{"compound": "Ni2PtGa", "space_group": "I-4m2", "method": "DFT-r2SCAN", "remark": "the magnetic order is undecided", "magnetization M [μ_B/atom]": 0.25}